formula, space group, case, theory, remark, result, measured
Au13In3, P-6m2, "Mg substituting for In (site 1 of 2), 1 in 6", MS-PBEl, doubtful, DOS within ~0.4 eV of E_F 0.290 states/eV per atom, -
In5Sn3, P4/mmm, "neutral In vacancy (site 3 of 3), 32-atom cell, Sn-rich", PET-OMAD-S (machine-learned potential), doubtful: it relaxed to a cell whose proportions differ from the given one's by over 8%, formation energy E_f 0.38 eV, -
Hf2Zr2NbN5, C2, "W substituting for Zr (site 1 of 2), 1 in 6", DFT (PBEsol), -, DOS within ~0.4 eV of E_F 0.341 states/eV per atom, -
Ag1 Pt4, #12, -, TM, -, calculated band gap E_g 0.00 eV, -
Nb3 S6 Sn1, #182, "neutral Nb self-interstitial (Nb(i)), 40-atom host supercell, chemical potentials taken from the elemental phases", MACE-MPA-0 (machine-learned potential), -, formation energy E_f 1.13 eV, -
B6P2AsSb3, P3m1, "neutral B-on-Sb antisite (site 2 of 3), 48-atom cell, from the pure elements", optB86b-vdW, doubtful: it includes the strain energy of another functional's geometry, formation energy E_f 0.88 eV, -
Bi2 Ca1 F8(101) slab, #139, 10.0 Å slab, r2SCAN+SOC, -, ionization potential 8.10 eV, -
ZrP2O7, Pnnm, "As substituting for P, 1 in 8", DD-r2SCANH, -, calculated largest E_g near the Fermi energy 8.604 eV; calculated energy gap between occupied and unoccupied states 8.604 eV, -
Cu2 Mn1 S4 Si1(100) slab, #121, 7.9 Å slab, HSE06 hybrid DFT, doubtful, WF 6.53 eV, -
Ba2 Ca1 Fe1 Se6, #12, -, SOGGA, -, magnetization M 0.38 μB/atom, -
URhGa, P-62m, -, TM, -, DOS within ~0.4 eV of E_F 1.319 states/eV per atom; spin polarisation near the Fermi level 47.53 %; largest single-site spin moment (m_max) 1.844 μ_B, -
Mg1 Si1 Te4 Tl2(100) slab, #121, 16.7 Å slab, r2SCAN+SOC, -, electron affinity (EA) 4.75 eV, -
Al1 Ga7 N5 P3, #6, "As at the N position (As(N)) (site 1 of 5), site fraction 1/10", r2SCAN meta-GGA, -, lattice parameter along the a axis 5.715 Å; b-axis length 3.462 Å; unit-cell edge length c 12.06 Å; average distance from the dopant site to its 4 nearest neighbors 2.363 Å; volume change per atom 4.242 %, -
La5SiTe4, I4/m, "(100) surface, 10.0 Å film", r2SCAN meta-GGA, -, calculated band gap E_g 0.00 eV, -
Cu1 O3 Sr2, #71, "Al at the Cu position (Al(Cu)), site fraction 1/5", PET-MAD-S 1.6 (machine-learned potential), -, substitution energy -3.72 eV, -
Mo1 S2 Se1 Te5 V1 W2, #1, -, r2SCAN+D3(BJ), -, atomic volume 23.2 Å³ per atom, -
TaPtSe2Te2, P-3m1, -, r2SCAN+rVV10, -, DOS within ~0.4 eV of E_F 0.352 states/eV per atom, -
Zr6Ga2Al, -, "(10-10) film, about 13 Å thick (on the ordered crystal's own axes), with Zn for the outermost Ga", N12, -, WF 3.34 eV, -
In2 Ti9 Zn1, #123, -, HSEsol, -, DOS within ~0.4 eV of E_F 0.849 states/eV per atom, -
Se1 Sn1, #11, "sheet, number of layers: 1", rVV10, "doubtful: the cells may differ in a second way, such as a distortion that only some of them made, so their differences needn't come from the stated change", energy of cleavage 0.51 J m⁻², -
Hf5 S1 Se9, #156, "neutral Cu interstitial (Cu(i)), supercell of 60 atoms", RS-DDH, -, calculated largest E_g near the Fermi energy 0.644 eV; calculated energy gap between occupied and unoccupied states 0.000 eV, -
Cu5 Pd6 Ta1, -, "(010) film, ~12 Å thick ({110} of the parent tetragonal lattice), outermost Cu replaced by Ag", DFT (PBEsol), -, average nearest-neighbor distance 2.608 Å; thickness between the outermost atoms 10.50 Å; substituent–host NN distance in the slab 2.645 Å, -
Cl3 Gd2, #12, -, HSE06+SOC, doubtful, calculated largest E_g near the Fermi energy 0.927 eV; calculated energy gap between occupied and unoccupied states 0.927 eV; largest single-site spin moment (m_max) 6.844 μ_B; largest magnitude of the atomic orbital moment μ_L 0.009 μ_B, "band gap 0.85 eV (from slope of log resistivity vs 1/T, resistivity versus temperature); Cl3 Gd2 (phase not stated): ordered moment 5.5 μB (single crystal, for Gd, Gd1 site (octahedra bases), not saturated at 14.5 K, neutron diffraction)"
O3 Te1, #167, "Ca at the Te position (Ca(Te)), site fraction 1/8", r2SCAN meta-GGA, doubtful, substitution energy 3.28 eV, -
Na5AsO4Te, P4/nmm, -, HSE06 hybrid DFT, -, formation energy -1.55 eV per atom, -
EuC2, I4/mmm, "(100) surface, 3.8 Å film", r2SCAN meta-GGA, -, DOS within ~0.2 eV of E_F 2.705 states/eV per atom; spin polarisation near the Fermi level 99.92 %; largest single-site spin moment (m_max) 6.758 μ_B, -
Ir3 S2, #155, -, DFT (PBEsol), -, atomic volume 15.7 Å³ per atom, -
Cs4ZnAs2, R-3m, "(11-20) surface, 12.3 Å film", HISS+SOC, -, electron affinity (EA) 1.55 eV, -
inverse spinel NiFe2O4, #74, "Cr at the Ni position (Cr(Ni)), site fraction 1/4", r2SCAN+rVV10, -, net spin magnetization integrated over the cell 48 μ_B; largest single-site spin moment (m_max) 4.002 μ_B, -
Ca2 La3 Sn3, #193, "neutral Sn vacancy (V(Sn)), 32-atom host supercell, chemical potentials taken from the elemental phases", r2SCAN+rVV10, -, formation energy E_f 3.14 eV, -
Ag1 Pd1 S4(010) slab, #13, 3.9 Å slab, DFT (PBEsol), -, surface energy per unit area 0.22 J m⁻², -
Pb6 S2 Se3 Te1, #5, -, HSE06 hybrid DFT, -, atomic volume 29.3 Å³ per atom, -